Task: estimate the r2SCAN+rVV10 result for HfPt4Se9Te (space group P3m1, trigonal).
Answer: lattice constant a 3.747 angstrom, ρ 8.875 g cm⁻³ and nearest-neighbor distance averaged over all atoms 2.558 angstrom

Task: estimate the SOGGA result for ordered BiSI0.25Cl0.75 (space group P3m1, trigonal).
Answer: mean clamped-ion dielectric constant 7.530 and directionally averaged long-wavelength refractive index 2.744

Task: estimate the DFT (r2SCAN) result for V3Cu2 (space group I4/mmm, tetragonal) (at 6 GPa).
Answer: density of states within about 0.2 eV of the Fermi energy 0.680 states/eV per atom

Task: estimate the hybrid DFT (HSE06) result for ordered VGe0.5Si1.5 (space group Amm2, orthorhombic) (same cell size and shape as W2GeSi3).
Answer: computed energy gap 0.00 eV

Q: What does N12-SX give for cubic Na3Sb (space group Fm-3m) (+1.5% biaxial strain in the (001) plane)?
A: The computed minimum direct energy gap is 0.861 eV.
In the lab, Na3Sb (hexagonal, P63/mmc) shows a band gap of 1.1 eV (n-type photocathode).

Q: What does DFT (r2SCAN) give for MnZnGe (space group P4/nmm, tetragonal) (remark: not the ground state)?
A: The lattice constant a is 3.981 angstrom, the lattice parameter c is 5.958 angstrom, the ρ is 6.786 g cm⁻³ and the nearest-neighbor distance averaged over all atoms is 2.512 angstrom.

Task: estimate the DFT (PBEsol) result for TaVN (space group P-3m1, trigonal).
Answer: C33 413.7 GPa, C44 98.63 GPa, unscreened plasma energy averaged over polarisation directions 4.943 eV, bare in-plane plasma frequency ω_p,ab 4.869 eV, c-axis Drude plasma frequency 5.088 eV and ⟨ρλ⟩ (orientational average) 10.24 10⁻¹⁶ Ω m²

Task: estimate the DD-RSH-CAM result for ordered In0.75Al0.25As (space group P3m1, trigonal) (biaxially strained by -0.75% in the (0001) plane).
Answer: computed energy gap 0.88 eV

Q: What does DFT (PBEsol) give for La2Cu2GeAl (space group P-6m2, hexagonal) (same cell size and shape as La2Cu2GeSn)?
A: The ρλ along the c-axis is 20.16 10⁻¹⁶ Ω m².

Q: What does PET-OMAD-S (machine-learned potential) give for WNbGe2 (space group P-6m2, hexagonal)?
A: The C44 is 161.1 GPa and the Poisson's ratio (Voigt–Reuss–Hill average) is 0.318.

Q: What does WC give for BaCa2Bi2 (space group P-3m1, trigonal)?
A: The computed minimum direct energy gap is 1.117 eV.

Task: estimate the hybrid DFT (HSE06) result for CrMoRu (space group Imma, orthorhombic).
Answer: computed energy gap 0.00 eV